DFT (PBEsol) gives Mg₃Zn₃S₂Te₃Se (Cm) (uniaxial [010] strain of -2%) a V/N of 25.8 Å^3/atom.
DFT (r2SCAN) predicts that stannite Cu₂HgGeS₄ (uniaxial [110] strain of -1.5%) has a softest optical mode frequency at q = 0 (negative if unstable) of 43.38 cm-1.
DFT-LDA predicts that lead zirconate titanate 50/50 (Pb₂ZrTiO₆) (Pm) (remark: doubtful: it includes the strain energy of another functional's geometry) has a mixing enthalpy with respect to P21/m PbTiO₃ and P21/m PbZrO₃ of 58.45 meV atom⁻¹.
DFT (r2SCAN) predicts that Ge₃Si₄C₇ (R3m) has a me* of 0.43 m_0.
DFT (r2SCAN) gives CuAuSn (I4/mmm) (ε_biax = +1.5% in the (001) plane) a softest optical mode frequency at q = 0 (negative if unstable) of 14.12 cm-1.
AM05 predicts that Al4N3Sb (Pm) has an electronic density of states near the Fermi level (within about 0.2 eV) of 0.210 states/eV per atom.
DFT (r2SCAN) gives IrAg₇ (Fm3̄m) (+3% (001) biaxial strain, out-of-plane dimension fixed) a computed E_gap of 0.00 eV.
BEEF-vdW gives Sr₂AlFeO₆ (Fm3̄m) (remark: not the ground state) a magnetic moment of 0.31 μB/atom.
hybrid DFT (HSE06) gives Mg2AuNi (P4/mmm) an electronic density of states near the Fermi level (within about 0.2 eV) of 0.369 states/eV per atom and an average Fermi velocity of 8.715 10⁵ m/s.
DFT (r2SCAN) gives V₂Ru₃Zn (P4/mmm) a V/N of 13.4 Å^3/atom.
DFT (PBEsol) gives YHfPt₄Si₂ (P6̄m2) an elastic constant C33 of 276.9 GPa, an elastic constant C44 of 84.51 GPa, a Poisson's ratio (Voigt–Reuss–Hill average) of 0.318, a longitudinal wave velocity of the polycrystalline aggregate of 4.582 km s⁻¹, an aggregate shear-wave velocity VS of 2.366 km s⁻¹ and a θD from elastic constants of 307.2 K.
DFT (PBEsol) predicts that Sr₆N₂BiSb (Fm3̄m) has a bulk modulus K of 49 GPa.
DFT (PBEsol) gives GdIr₂Si₂ (I4/mmm) (+2% (001) biaxial strain, out-of-plane dimension fixed) a mean nearest-neighbor separation of 2.567 Å, a minimum distance from Si to its nearest neighbors of 2.417 Å and a maximum first-shell Si–neighbour separation r_max of 2.460 Å.
EAM (force field) predicts that FeSi-type PtAl (ε_biax = +0.8% in the (111) plane) has a softest optical mode frequency at q = 0 (negative if unstable) of 45.20 cm-1.
hybrid DFT (HSE06) predicts that W₄RhAl₅ (P4/m) has an electronic density of states near the Fermi level (within about 0.2 eV) of 0.453 states/eV per atom.
DFT (r2SCAN) gives Nb6CN5 (P-31m) a formation energy from the elements of -1.21 eV per atom.